Within rev-vdW-DF2, H substituting for S in free-standing monolayer 2H-MoS₂ (remark: a lower bound, as the guest's own compounds aren't counted; not checked against measurements) is found to have an energy of formation when neutral, molybdenum-rich, taking hydrogen from H₂ gas of 1.27 eV and an energy of formation when neutral, sulfur-rich, taking hydrogen from H₂ gas of 2.61 eV.
Ru on W's site in free-standing monolayer 2H-WS2 was studied in HSE06 (remark: a hybrid suits the metal reservoir poorly; not checked against measurements), where its neutral defect formation energy referenced to hcp Ru and bcc W equals 2.75 eV.
Within r2SCAN+rVV10, Ta on W's site beside O on Se's site in free-standing monolayer 2H-WSe2 (remark: a lower bound, as the guest's own compounds aren't counted; not checked against measurements) is found to have an E_f(X⁰) under W-rich conditions (μ_Ta from bulk bcc Ta, μ_O from gas-phase O₂) of -3.59 eV and an E_f(X⁰) under Se-rich conditions (μ_Ta from bulk bcc Ta, μ_O from gas-phase O₂) of -4.40 eV.
Within HSE06, Cl substituting for Se in free-standing monolayer 2H-MoSe₂ (remark: not checked against measurements) is found to have an E^f[D^0] with Cl₂ gas and solid Se as reservoirs of 1.04 eV.
Within rev-vdW-DF2, an adatom of Se on free-standing monolayer 2H-MoTe2 (remark: not checked against measurements) is found to have a ΔH_f (neutral, Δμ_Se = 0, bulk Se reference) of 0.97 eV.